K2AuU2Se6 [C2/m]
functional: r²SCAN+rVV10
energy of formation: -1.2 eV/atom

SrLa<sub>2</sub>Co [#160]
functional: r²SCAN
energy of formation: 0.0 eV/atom